Calculated properties

We ran RPBE on rescaled r2SCAN geometries on interstitial S diffusion in ZrSi2 [Cmcm, #63] (at the energy minimum S displaces one Si atom and sits on its lattice site) (remark: not checked against measurements) and found that its migration barrier for diffusion in three dimensions (without zero-point energy) is 2.08 eV and its migration barrier for diffusion in three dimensions (with zero-point energy from r2SCAN) is 2.09 eV. When substitutional Ag on the Cd site (AgCd) in CdTe (M_tot = 1 μ_B at q = 0, M_tot = 0 μ_B at q = -1) is calculated with DFT (r2SCAN) (remark: depends on the cell's size; this method missed its lab check), the transition level above valence band (0/-1) is 0.13 eV and the transition level below conduction band (0/-1) is 1.04 eV. In the lab, CdTe (F-43m) shows a defect level above the valence band of 108 meV (for Ag, acceptor) and a defect level above the valence band of 107.5 meV (for Ag, acceptor, substitutional on Cd site, photoluminescence). When the P-Ga pair (PSi–GaSi) in 4H-SiC [P63mc, #186] (4H structure, net charge 0, Cs-symmetric geometry) is calculated with DFT (r2SCAN), the mean distance from P to 4 C neighbours (for the defect's P) is 1.815 Å and the net spin moment is 0 μB. We ran HSE06 on r2SCAN geometries on β-Ga2O3 (C2/m) with Bi on 4.17% of the Ga sites (1.6×10²¹ cm⁻³) (periodic array of neutral dopants, site beside 6 O, at the undoped r2SCAN lattice, site symmetry m, no spin-orbit coupling) (remark: not checked against measurements) and found that its shift of the valence band edge on doping (aligned at the host's cores) is -0.011 eV, its spectral weight kept by the valence band edge is 90 % and its share of the valence band edge on Bi is 0.3 %. When Mg diffusion along the Rh(111)/Ti-terminated TiN(111) coincidence interface (16:13 surface unit cells, twist angle 13.9°, in-plane strain in TiN of -0.4% and -0.4%) is calculated with RPBE (remark: the same calculation in r2SCAN missed its lab check; an idealized interface; metastable, as the host can rebuild around the defect), the energy of the pair of substitutional Mg and a vacancy on Rh sites above the most stable state of Mg there is 1.30 eV. We ran HSE06 band edges on the r2SCAN+rVV10 line-up on a short-circuited capacitor of tetragonal P42/nmc ZrO2(100) with Ta-terminated TaN(111) electrodes (8 cation planes thick, polar-phase lattice imposed, pseudocubic Miller indices, fourfold axis in the interface plane along the polar phase's long axis, rock-salt TaN strained to the film, atomically sharp single-domain model) (remark: this method missed its lab check; an electrode reconstructed) and found that its electron barrier (mean of both interfaces) is 0.94 eV and its hole barrier (mean of both interfaces) is 4.82 eV. We ran r2SCAN+rVV10 on the etch step (*N)2SiF2 + Cl(g) → (*N)SiClF2 + *N• (Cl• breaking the Si-N back bond, from the Si side; once the site has reacted with 1 HF; the site also has a dative bond to *NH2) on Si3N4(0001) (beta phase) with surface concentrations of 6.0 × 10¹⁴ F/cm² and 6.0 × 10¹⁴ NH/cm² (cell area 1.50 nm²) (remark: this method missed its lab check on barriers; any barrier to the etchant's arrival is left out; other bonds change too; semilocal DFT tends to lower or remove radicals' barriers; the saddle covers only a later part of the step; the saddle covers only part of the step; the saddle may be that of another motion) and found that its reverse barrier is 0.60 eV. When the reaction Ir(MeCp)(chd)* → Ir(cyclo[C(CH2)CHCHCHCH])(chd)* + H* on Ir(211) precovered with 7.7 NH per nm² (1.82 nm² cell, chd: 1,3-cyclohexadiene) is calculated with r2SCAN+rVV10//rev-vdW-DF2 (remark: the same calculation in rev-vdW-DF2 missed its lab check on clean surfaces' barriers; it binds differently on the clean surface), the energy of the transition state less that on the clean surface, both relative to the gas is 2.70 eV.